{"compound": "aqueous-phase scission by HF of the Ga–N linkage in the [Ga(OH)3–NH2]⁻ cluster representing GaN in basic solution", "system": "3 further explicit waters, etchant at 1 mol/L, a path on which the metal first binds the new group", "method": "ωB97M-V/C-PCM//B3LYP-D4", "remark": "this method missed its lab check; includes the metal's uptake of water; the metal may hold too few waters", "Gibbs energy of the reactant complex relative to the separated reactants (25 °C) [kJ/mol]": -58.6, "Gibbs energy of the first transition state relative to the separated reactants (Ga-F forms, 25 °C) [kJ/mol]": -49.2, "Gibbs energy of the intermediate relative to the separated reactants (with the bond whole and a new group other than water on the metal, 25 °C) [kJ/mol]": -80.2, "Gibbs energy of the second transition state relative to the separated reactants (Ga-N breaks, 25 °C) [kJ/mol]": -68.8, "Gibbs energy of the product complex relative to the separated reactants (25 °C) [kJ/mol]": -75.0}
{"compound": "aqueous cleavage of the Si-O bond of Si(OSi(OH)3)2F-OSi(OH)3 (a cluster model of SiO2) by F⁻", "system": "3 further explicit waters, etchant at 1 mol/L, associative path", "method": "ωB97M-V/SMD//B3LYP-D4", "remark": "this method missed its lab check", "Gibbs energy of the reactant complex relative to the separated reactants (25 °C) [kJ/mol]": -14.5, "Gibbs energy of the intermediate relative to the separated reactants (adduct, 25 °C) [kJ/mol]": 13.8, "Gibbs energy of the second transition state relative to the separated reactants (Si-O breaks, 25 °C) [kJ/mol]": 53.6, "Gibbs energy of the product complex relative to the separated reactants (25 °C) [kJ/mol]": 19.0}
{"compound": "the aqueous cleavage of the Ge-Te bond of GeH2(OH)-TeGeH3 (a cluster model of GeTe) by OH⁻", "system": "3 further explicit waters, etchant at 1 mol/L, direct path with no adduct", "method": "PBE0-D3(BJ)/SMD//B3LYP-D4", "remark": "this method missed its lab check", "Gibbs energy of the reactant complex relative to the separated reactants (25 °C) [kJ/mol]": 5.4, "Gibbs energy of the transition state relative to the separated reactants (Ge-O forms and Ge-Te breaks, 25 °C) [kJ/mol]": 47.8, "Gibbs energy of the product complex relative to the separated reactants (25 °C) [kJ/mol]": -21.9}
{"compound": "SiF-Si + HF2⁻ reaction in water (Si-Si dimer bond cleavage, H-capped nine-atom Si(100) cage model of silicon)", "system": "3 further explicit waters, etchant at 1 mol/L, associative path", "method": "ωB97M-V/SMD//B3LYP-D4", "remark": "this method missed its lab check", "Gibbs energy of the reactant complex relative to the separated reactants (25 °C) [kJ/mol]": 30.6, "Gibbs energy of the first transition state relative to the separated reactants (Si-F forms, 25 °C) [kJ/mol]": 43.9, "Gibbs energy of the first intermediate relative to the separated reactants (adduct, 25 °C) [kJ/mol]": 26.9, "Gibbs energy of the second transition state relative to the separated reactants (Si-Si breaks, 25 °C) [kJ/mol]": 35.5, "Gibbs energy of the second intermediate relative to the separated reactants (with the bond broken and a new group on the center, 25 °C) [kJ/mol]": 35.0, "Gibbs energy of the third transition state relative to the separated reactants (Si-O forms and 2 H transfers, 25 °C) [kJ/mol]": 58.1}